DFT results

Q: What does r2SCAN meta-GGA give for an In atom (bonded to 6 O; 3.55 Å from the defect) at interstitial H (charge -1; as a hydroxyl; nearest metals Zn at 2.5 Å, Zn at 2.5 Å, In at 2.6 Å, Ga at 2.7 Å and Ga at 2.9 Å) in amorphous InGaZnO4 of low density (5.53 g/cm³) (remark: not checked against measurements; a learned potential made the glass; metals trap two of the electrons, and in HSE06 such forms are almost never as stable as charge +1; without the cell's charged background, about 0.2 eV higher per unit of positive charge; with the core hole its sign may differ)?
A: The initial-state In 1s binding-energy shift (relative to its element's mean in the defect-free film) is -0.35 eV and the initial-state In 1s binding-energy shift (relative to the same atom without the defect) is -0.13 eV.

Task: estimate the r2SCAN meta-GGA result for an In atom (with a share of the trapped electrons; neighbours O at 2.13, 2.17, 2.29 and 2.42 Å; nearest metal Zn at 2.65 Å; 2.53 Å from the defect) at interstitial H (charge -1; as a hydroxyl; nearest metals In at 2.5 Å, Zn at 2.6 Å, In at 2.7 Å, In at 2.9 Å and In at 2.9 Å) in amorphous In-Zn-O with In:Zn = 2:1 (remark: not checked against measurements; a learned potential made the glass; it may ionize in a larger cell; metals trap two of the electrons, and in HSE06 such forms are almost never as stable as charge +1; includes a lasting rearrangement of the glass; without the cell's charged background, about 0.2 eV higher per unit of positive charge; with the core hole its sign may differ).
Answer: initial-state In 1s binding-energy shift (relative to its element's mean in the defect-free film) 0.39 eV and initial-state In 1s binding-energy shift (relative to the same atom without the defect) -0.03 eV

Task: estimate the r2SCAN meta-GGA result for an In atom (neighbours O at 2.09, 2.17, 2.18, 2.21, 2.34 and 2.54 Å; nearest metal Zn at 3.07 Å; 3.59 Å from the defect) at an O vacancy (charge +2; the missing O was bonded to 2 In and 2 Zn; nearest metals In at 2.4 Å, Zn at 2.7 Å, In at 2.8 Å, Zn at 3.2 Å and In at 3.6 Å) in amorphous oxide with a metal composition of In:Ga:Zn = 2:1:2 (remark: not checked against measurements; a learned potential made the glass; includes a lasting rearrangement of the glass; without the cell's charged background, about 0.2 eV higher per unit of positive charge; with the core hole its sign may differ).
Answer: initial-state In 1s binding-energy shift (relative to its element's mean in the defect-free film) 0.41 eV and initial-state In 1s binding-energy shift (relative to the same atom without the defect) 0.42 eV

Task: estimate the r2SCAN meta-GGA result for an In atom (bonded to 6 O; 2.59 Å from the defect) at interstitial H (charge -1; as a hydroxyl; nearest metals In at 2.6 Å, In at 2.6 Å, In at 2.7 Å, Ga at 2.8 Å and In at 2.8 Å) in amorphous oxide with a metal composition of In:Ga:Zn = 2:2:1 (remark: not checked against measurements; a learned potential made the glass; it may ionize in a larger cell; metals trap two of the electrons, and in HSE06 such forms are almost never as stable as charge +1; without the cell's charged background, about 0.2 eV higher per unit of positive charge; with the core hole its sign may differ).
Answer: initial-state In 1s binding-energy shift (relative to its element's mean in the defect-free film) 0.10 eV and initial-state In 1s binding-energy shift (relative to the same atom without the defect) -0.22 eV

Task: estimate the r2SCAN meta-GGA result for an In atom (neighbours O at 2.08, 2.18, 2.27, 2.30, 2.50 and 2.60 Å; H at 1.84 Å; nearest metal Ga at 3.06 Å; 1.84 Å from the defect) at an O vacancy holding one H (charge -1; as H on metal; the missing O was bonded to 2 In and 1 Ga; nearest metals In at 1.9 Å, In at 2.1 Å, Ga at 2.9 Å, In at 3.1 Å and Ga at 3.2 Å) in amorphous In-Ga-Zn oxide (In:Ga:Zn = 4:2:3) (remark: not checked against measurements; a learned potential made the glass; it may ionize in a larger cell; metals trap two of the electrons, and in HSE06 such forms are almost never as stable as charge +1; includes a lasting rearrangement of the glass; without the cell's charged background, about 0.2 eV higher per unit of positive charge; with the core hole its sign may differ).
Answer: initial-state In 1s binding-energy shift (relative to its element's mean in the defect-free film) 0.50 eV and initial-state In 1s binding-energy shift (relative to the same atom without the defect) 0.45 eV

Q: What does r2SCAN meta-GGA give for an In atom (bonded to 5 O; 2.87 Å from the defect) at an O vacancy holding one H (charge -1; as H on metal; the missing O was bonded to 2 In and 1 Ga; nearest metals In at 1.4 Å, In at 1.9 Å, Ga at 2.2 Å, In at 3.4 Å and In at 3.4 Å) in amorphous In-Ga-O with In:Ga = 2:1 (remark: not checked against measurements; a learned potential made the glass; metals trap two of the electrons, and in HSE06 such forms are almost never as stable as charge +1; without the cell's charged background, about 0.2 eV higher per unit of positive charge; with the core hole its sign may differ)?
A: The initial-state In 1s binding-energy shift (relative to its element's mean in the defect-free film) is -0.09 eV and the initial-state In 1s binding-energy shift (relative to the same atom without the defect) is 0.19 eV.

Q: What does r2SCAN meta-GGA give for an In atom (bonded to 6 O; 3.87 Å from the defect) at interstitial H (charge -1; as H on metal; nearest metals In at 1.8 Å, In at 1.9 Å, Ga at 3.1 Å, In at 3.2 Å and In at 3.4 Å) in amorphous In-Ga-O with In:Ga = 3:1 (remark: not checked against measurements; a learned potential made the glass; usually not the lowest form at this charge; includes a lasting rearrangement of the glass; without the cell's charged background, about 0.2 eV higher per unit of positive charge; with the core hole its sign may differ)?
A: The initial-state In 1s binding-energy shift (relative to its element's mean in the defect-free film) is -0.44 eV and the initial-state In 1s binding-energy shift (relative to the same atom without the defect) is -0.24 eV.

Task: estimate the r2SCAN meta-GGA result for an In atom (bonded to 5 O; 3.05 Å from the defect) at interstitial H (charge -1; as H on metal; nearest metals In at 1.7 Å, Zn at 2.8 Å, In at 3.1 Å, Ga at 3.2 Å and Ga at 3.2 Å) in amorphous oxide with a metal composition of In:Ga:Zn = 3:2:1 (remark: not checked against measurements; a learned potential made the glass; usually not the lowest form at this charge; without the cell's charged background, about 0.2 eV higher per unit of positive charge; with the core hole its sign may differ).
Answer: initial-state In 1s binding-energy shift (relative to its element's mean in the defect-free film) 0.14 eV and initial-state In 1s binding-energy shift (relative to the same atom without the defect) -0.03 eV

Task: estimate the r2SCAN meta-GGA result for an In atom (bonded to 5 O and 1 H; to 6 O without the defect; 1.97 Å from the defect) at an O vacancy holding one H (charge +1; as H on metal; the missing O was bonded to 1 In and 2 Ga; nearest metals Ga at 1.8 Å, In at 2.0 Å, Ga at 2.7 Å, Ga at 3.0 Å and In at 3.2 Å) in amorphous In-Ga-O with In:Ga = 1:1 (remark: not checked against measurements; a learned potential made the glass; without the cell's charged background, about 0.2 eV higher per unit of positive charge; with the core hole its sign may differ).
Answer: initial-state In 1s binding-energy shift (relative to its element's mean in the defect-free film) 0.34 eV and initial-state In 1s binding-energy shift (relative to the same atom without the defect) 0.43 eV

Task: estimate the r2SCAN meta-GGA result for an In atom (bonded to 6 O; 3.97 Å from the defect) at an O vacancy holding one H (charge -1; as H on metal; the missing O was bonded to 3 In; nearest metals In at 1.8 Å, In at 2.0 Å, In at 2.5 Å, Zn at 2.6 Å and In at 3.6 Å) in amorphous oxide with a metal composition of In:Ga:Zn = 3:1:1 (remark: not checked against measurements; a learned potential made the glass; metals trap two of the electrons, and in HSE06 such forms are almost never as stable as charge +1; without the cell's charged background, about 0.2 eV higher per unit of positive charge; with the core hole its sign may differ).
Answer: initial-state In 1s binding-energy shift (relative to its element's mean in the defect-free film) 0.06 eV and initial-state In 1s binding-energy shift (relative to the same atom without the defect) -0.03 eV

Task: estimate the r2SCAN meta-GGA result for an In atom (bonded to 5 O and 1 H; to 6 O without the defect; 2.10 Å from the defect) at an O vacancy holding two H (charge 0; as two H on metals; the missing O was bonded to 2 In and 1 Ga; nearest metals In at 1.8 Å, Ga at 2.1 Å, In at 2.4 Å, Ga at 3.1 Å and Zn at 3.4 Å) in amorphous oxide with a metal composition of In:Ga:Zn = 3:1:2 (remark: not checked against measurements; a learned potential made the glass; includes a lasting rearrangement of the glass; with the core hole its sign may differ).
Answer: initial-state In 1s binding-energy shift (relative to its element's mean in the defect-free film) 0.33 eV and initial-state In 1s binding-energy shift (relative to the same atom without the defect) 0.23 eV

Task: estimate the r2SCAN meta-GGA result for an In atom (bonded to 6 O; 2.66 Å from the defect) (the lower in shift of 2 such) at an O vacancy holding two H (charge +2; as one H on metal and a hydroxyl; the missing O was bonded to 4 In; nearest metals In at 2.0 Å, In at 2.3 Å, In at 2.4 Å, In at 3.0 Å and In at 3.7 Å) in a-In₂O₃ (remark: not checked against measurements; a learned potential made the glass; without the cell's charged background, about 0.2 eV higher per unit of positive charge; with the core hole its sign may differ).
Answer: initial-state In 1s binding-energy shift (relative to its element's mean in the defect-free film) -0.04 eV and initial-state In 1s binding-energy shift (relative to the same atom without the defect) 0.33 eV

Q: What does r2SCAN meta-GGA give for an In atom (bonded to 5 O; to 6 O without the defect; 2.02 Å from the defect) at an O vacancy (charge +2; the missing O was bonded to 2 In and 1 Zn; nearest metals In at 2.0 Å, In at 2.1 Å, Zn at 2.8 Å, Zn at 3.3 Å and Zn at 3.5 Å) in amorphous In-Zn-O with In:Zn = 1:1 (remark: not checked against measurements; a learned potential made the glass; without the cell's charged background, about 0.2 eV higher per unit of positive charge; with the core hole its sign may differ)?
A: The initial-state In 1s binding-energy shift (relative to its element's mean in the defect-free film) is 0.35 eV and the initial-state In 1s binding-energy shift (relative to the same atom without the defect) is 0.54 eV.

Q: What does r2SCAN meta-GGA give for an In atom (with a share of the trapped electrons; neighbours O at 2.13, 2.17 and 2.17 Å; nearest metal Ga at 2.63 Å; 3.52 Å from the defect) at interstitial H (charge -1; as a hydroxyl; nearest metals Zn at 2.6 Å, Ga at 2.6 Å, Ga at 2.7 Å, In at 3.3 Å and In at 3.3 Å) in amorphous In-Ga-Zn oxide (In:Ga:Zn = 1:3:2) (remark: not checked against measurements; a learned potential made the glass; metals trap two of the electrons, and in HSE06 such forms are almost never as stable as charge +1; without the cell's charged background, about 0.2 eV higher per unit of positive charge; with the core hole its sign may differ)?
A: The initial-state In 1s binding-energy shift (relative to its element's mean in the defect-free film) is 0.11 eV and the initial-state In 1s binding-energy shift (relative to the same atom without the defect) is -0.21 eV.

Q: What does r2SCAN meta-GGA give for an In atom (bonded to 5 O; to 4 O without the defect; 3.22 Å from the defect) at interstitial H (charge -1; as a hydroxyl; nearest metals Zn at 2.4 Å, Ga at 2.5 Å, Zn at 2.6 Å, In at 2.8 Å and In at 3.0 Å) in amorphous oxide with a metal composition of In:Ga:Zn = 5:1:6 (remark: not checked against measurements; a learned potential made the glass; it may ionize in a larger cell; metals trap two of the electrons, and in HSE06 such forms are almost never as stable as charge +1; without the cell's charged background, about 0.2 eV higher per unit of positive charge; with the core hole its sign may differ)?
A: The initial-state In 1s binding-energy shift (relative to its element's mean in the defect-free film) is -0.12 eV and the initial-state In 1s binding-energy shift (relative to the same atom without the defect) is -0.10 eV.

Task: estimate the r2SCAN meta-GGA result for an In atom (with a share of the trapped electrons; neighbours O at 2.07, 2.11 and 2.20 Å; nearest metal Zn at 2.63 Å; 4.41 Å from the defect) at interstitial H (charge -1; as a hydroxyl; nearest metals In at 2.5 Å, Zn at 2.6 Å, Ga at 2.6 Å, In at 2.6 Å and In at 3.0 Å) in amorphous In-Ga-Zn oxide (In:Ga:Zn = 2:1:1) (remark: not checked against measurements; a learned potential made the glass; it may ionize in a larger cell; metals trap two of the electrons, and in HSE06 such forms are almost never as stable as charge +1; includes a lasting rearrangement of the glass; without the cell's charged background, about 0.2 eV higher per unit of positive charge; with the core hole its sign may differ).
Answer: initial-state In 1s binding-energy shift (relative to its element's mean in the defect-free film) -0.29 eV and initial-state In 1s binding-energy shift (relative to the same atom without the defect) 0.07 eV